compound  symmetry  case  method  volume [Å³/atom]
Sr2RuGaN  P4/mmm  -  optPBE-vdW  22.5
BaLaNi2Ru2Ge4  C222  -  PBEsol  18.5
CaAgN  P42/mmc  -  PET-MAD-S 1.6 (machine-learned potential)  17.5
Ra2ZrSnO6  Fm-3m  -1% biaxial strain in the (001) plane  PBEsol  14.5